First-principles data

Formula, Space group, System, Functional, Remark, Magnetization M [μB/atom]
Li2OsCl6, R-3, -, r²SCAN+SOC, -, 0.20
Cr2MoVN4(11-20) surface, P-6m2, 6.9 Å film, PBEsol, doubtful, 0.15
Co3Ag2Al, C2/m, -, r2SCAN, -, 0.90
ZnVO3, Pnma, "(001) surface, 10.1 Å film", HSEsol, -, 0.20
CoTeO3(100) surface, Pnma, 12.0 Å film, r²SCAN+rVV10, not the ground state, 0.60
FePt3Ga, C2/c, -, HISS, -, 0.86
FeIr2Pd(11-20) surface, R-3m, 6.7 Å film, PBEsol, -, 0.66
Zr2Ti2CrN5(110) surface, I4/mmm, 8.7 Å film, r²SCAN+rVV10, -, 0.31
TiVC2(11-20) surface, P6_3/mmc, 7.4 Å film, PBEsol, -, 0.13
Ni7PdCu2Ag2, P1, -, PBEsol, -, 0.28
IrNi3(110) surface, P4/mmm, 5.5 Å film, PBEsol, -, 0.38
perovskite InCrO3(100) surface, -, 10.7 Å film, optB88-vdW, not the ground state, 0.60